amorphous Si0.8Hf0.2O2 on InAs | DFT-r2SCAN (remark: a learned potential made the glass; this method failed its lab check) | insulator mass density ρ 3.265 g/cm³ | optical dielectric constant of the insulator 2.344
amorphous La0.8Ga0.2O1.5 on GaN | DFT-r2SCAN (remark: a learned potential made the glass) | insulator mass density ρ 5.896 g/cm³ | optical dielectric constant of the insulator 4.000